- La6GeP2Te3 [C2/m]: r2SCAN+rVV10 ΔHf -1.8 eV/atom
- Cs3LaPu2Se6 [C2/m]: r2SCAN+rVV10 ΔHf -1.9 eV/atom
- LaPd4Rh [Cmmm]: r²SCAN ΔHf -0.5 eV/atom
- NiPtZnZr [F-43m]: r²SCAN ΔHf -0.7 eV/atom
- Ge4La3Pd2Ru2 [Immm]: r²SCAN ΔHf -0.9 eV/atom
- PSbSnZn [Cc]: r2SCAN+rVV10 ΔHf -0.1 eV/atom
- NbO6RhRu [P-31c]: r²SCAN ΔHf -1.7 eV/atom
- MnNb2Si2 [P4/mbm]: r²SCAN ΔHf -0.6 eV/atom
- Ba2FH3 [Pmc21]: r²SCAN ΔHf -1.5 eV/atom
- AsKMgTe3 [P21/m]: r2SCAN+rVV10 ΔHf -0.7 eV/atom
- FeGa2O6V [C2/c]: r2SCAN+U ΔHf -2.1 eV/atom
- Ba2CaPt4Sn3 [P-4m2]: r²SCAN ΔHf -0.9 eV/atom
- AuMnZn2 [F-43m]: r²SCAN ΔHf -0.2 eV/atom
- Ga4Ir3Sr [P4/mmm]: r²SCAN ΔHf -0.5 eV/atom
- Ba2CoN2 [I4/mmm]: r²SCAN ΔHf -0.6 eV/atom
- Au3Cu2Ga2 [C2/m]: r²SCAN ΔHf -0.1 eV/atom